Compound	Symmetry	Case	Theory	Remark	Result
zircon-type hafnium orthosilicate	-	Si on the Hf site complexed with substitutional Ti on the Hf site (Si$_{Hf}$–Ti$_{Hf}$), charge -1, spin 1/2, about Cs symmetry, nucleus: Hf with 8 O at 2.13 to 2.33 Å, 3.47 Å from the atom with the most spin	HSE06	-	net spin within the atom's Voronoi cell 0.003 electrons; d contribution to the site's PAW-sphere spin magnetisation 0.002 electrons
orthorhombic hafnium dioxide	Pca2$_1$	substitutional Si on the Hf site complexed with substitutional Si on the Hf site (Si$_{Hf}$–Si$_{Hf}$), charge -1, spin 1/2, about C1 symmetry, nucleus: Si with 6 O at 1.79 to 1.87 Å, part of the defect, 3.12 Å from the atom with the most spin	HSE06	this charge is never the stable one; the electron may be partly the host's own	net spin within the atom's Voronoi cell 0.011 electrons; N$_s$↑ − N$_s$↓ in the atom's PAW sphere 0.004 electrons; PAW-sphere p spin population of the atom 0.004 electrons; d contribution to the site's PAW-sphere spin magnetisation 0.002 electrons
orthorhombic disilicon dinitride oxide	Cmc2$_1$	substitutional B on the Si site complexed with substitutional F on the O site (B$_{Si}$–F$_{O}$), charge -1, spin 1/2, about C1 symmetry, nucleus: B with 3 N at 1.47 to 1.49 Å, part of the defect, 3.5 Å from the atom with the most spin	HSE06	this charge is never the stable one	¹¹B quadrupolar coupling constant C$_Q$ 3.33 MHz; η$_Q$ 0.07; net spin within the atom's Voronoi cell 0.022 electrons
gas-phase dissociation InMe2(SiMe3) → InMe2 + SiMe3	-	-	CCSD(T)//ωB97X-D3(BJ)	not checked against measurements	bond cleavage energy at 0 K 2.68 eV
Gd,F-codoped polar orthorhombic HfO$_2$ (Pca2₁) with Gd on 12.5% of cation sites and F on 6.25% of anion sites	-	no applied stress, one quasirandom Hf$_{28}$Gd$_4$O$_{60}$F$_4$ supercell, single-domain homogeneous reversal, Pbcm-mediated, O crossing from one side of the cation planes to the other	HSE06 on r2SCAN+rVV10 geometries	4f levels left out	calculated E$_g$ (at the transition state) 5.77 eV
3C-SiC	F-43m	Ca on C's site, charge +2, Ca relaxed off the site, no free-carrier scattering, 1e20 defects/cm³	PBEsol (partly with r2SCAN force constants) + T-matrix and Boltzmann transport	the same calculation in r2SCAN missed its lab check on dopants that give free carriers; the defect's scattering is probably a little low; may not be converged in the phonon mesh; from a small supercell, whose images affect the defect strongly	κ$_{ph}$ at 300 K for a 20 nm phonon-boundary scattering length 25.4 W/(m·K); κ$_{ph}$ at 300 K for a 100 nm phonon-boundary scattering length 48.4 W/(m·K); κ$_{ph}$ at 300 K for a 1000 nm phonon-boundary scattering length 74.1 W/(m·K)
HCHO* dissociation to HCO* + H* on CH$_2$CHCHCH$_2$/Mo(110) with 1.8 CH$_2$CHCHCH$_2$ species/nm²	-	lateral cell area: 1.12 nm²	rev-vdW-DF2	the layer has a lower arrangement that the search missed	C-H bond length in the transition state (breaking bond) 1.64 angstrom; rigid-slab imaginary frequency at the first-order saddle point, given as a positive number 918 1/cm; net QTAIM charge on the adsorbate in the transition state -1.20 e; zero-point energy contribution to the forward activation barrier -0.13 eV
a-InGaZnO (In:Ga:Zn = 3:1:1)	-	O atom (bonded to 4 In; 3.67 Å from the defect) at interstitial H (charge +1; as a hydroxyl; nearest metals Ga at 2.4 Å, In at 2.6 Å, Ga at 2.6 Å, In at 2.9 Å and In at 2.9 Å)	r2SCAN	such values missed their lab check; a learned potential made the glass	NQCC C_Q for ¹⁷O 2.11 MHz; asymmetry parameter η of the electric field gradient tensor 0.75
reaction 2 MoOCl4(g) + 21/2 SiH2Cl2(g) → MoSi2(s) + MoO2Cl2(g) + 3/2 SiCl4(g) + 7 SiHCl3(g) + 7 H2(g)	-	-	RPBE//rev-vdW-DF2	this method missed its lab check, putting depositions too far uphill	ΔE$_{elec}$ of reaction -4.94 eV; free energy change of the reaction at 200 °C, 1 bar of each gas -6.65 eV; free energy change of the reaction at 300 °C, 1 bar of each gas -6.95 eV; free energy change of the reaction at 400 °C, 1 bar of each gas -7.26 eV
aqueous-phase reaction Si(C$_6$H$_5$)(OH)$_2$-OSiH$_3$ + F⁻ breaking the Si-O bond (cluster model of a low-k film or silane monolayer)	-	associative attack at 1 molar etchant, with 3 more water molecules included explicitly	B3LYP-D4/C-PCM	this method missed its lab check	ΔG at 25 °C from the lower to the upper of the two points defining the ωB97M-V barrier 72.1 kJ/mol
gaseous Si(OSiH3)	-	name: (siloxo)silicon	binary-encounter-Bethe (BEB) theory on G0W0 levels//ωB97X-D3(BJ)	this method missed its lab check	peak electron-impact total ionization cross section (TICS) 9.56 Å²
rhombohedral IGZO	R3m	substitutional Ba on the In site (Ba$_{In}$), ordered model, q = -1, n$_{def}$ = 1×10²⁰ cm⁻³, without phonon-carrier scattering	r2SCAN + T-matrix and Boltzmann transport	this method missed its lab check on dopants that give free carriers; the real, disordered material conducts heat much less well	mean phonon-defect scattering rate at 0.5 THz (mass perturbation only) 0.00062 ns⁻¹; mean phonon-defect scattering rate at 1 THz (mass perturbation only) 0.010 ns⁻¹; mean phonon-defect scattering rate at 1.5 THz (mass perturbation only) 0.062 ns⁻¹; mean phonon-defect scattering rate at 2 THz (mass perturbation only) 0.24 ns⁻¹; mean phonon-defect scattering rate at 3 THz (mass perturbation only) 5.8 ns⁻¹; mean phonon-defect scattering rate at 4 THz (mass perturbation only) 4.8 ns⁻¹
reaction Ir(C2H4)2(acac)* → Ir(CH3C(O)CC(CH3)O)(C2H4)2* + H* on Ir(211) precovered with 7.7 NH per nm²	-	1.82 nm² cell, acac: acetylacetonate	harmonic transition-state theory on r2SCAN+rVV10//rev-vdW-DF2	the same calculation in rev-vdW-DF2 missed its lab check on clean surfaces' barriers; the barrier may be far too high, as the path may not begin at the reactant's lowest pose; may be too fast, as any rise to the separated fragments isn't counted	log10 of the forward rate coefficient in s⁻¹ at 200 °C -2.8; log10 of the forward rate coefficient in s⁻¹ at 300 °C -0.3; log10 of the forward rate coefficient in s⁻¹ at 400 °C 1.5; log10 of the reactive sticking coefficient at 300 °C, neglecting site blocking by the layer -3.8
Si(110):H (1 H per top Si)	-	etch step (*Si)(*SiH)Si(OH)2 + HF(g) → (*SiH)SiF(OH)2 + *SiH (HF breaking the Si-Si back bond; once the site has reacted with 1 H2O), 1.25 nm² slab model	r2SCAN+rVV10	its k-points omit Γ, so the gap may be too wide	position of the slab's highest filled level prior to reaction, with the vacuum level set to zero -5.18 eV; energy of the lowest unoccupied state of the initial slab, referenced to vacuum -3.14 eV
reaction Si3H8* → SiH3SiHSiH3* + H* on Si-terminated MnP-type RhSi(011) (axes b < a < c) precovered with 4.4 PF3 per nm²	-	lateral cell area: 1.58 nm²	r2SCAN+rVV10//rev-vdW-DF2	the same calculation in rev-vdW-DF2 missed its lab check on clean surfaces' barriers; it may split as it lands	activation barrier relative to the adsorbed reactant 0.28 eV
ZrO$_2$ + 3.12 at.% Sc + 3.12 at.% V (cation basis), orthorhombic Pbca, antipolar	-	relaxed lattice parameters and positions (zero stress), one Zr$_{30}$ScVO$_{64}$ SQS, no configurational averaging	LDA	not checked against measurements	energy relative to the polar orthorhombic Pca2_1 phase -9.3 meV per formula unit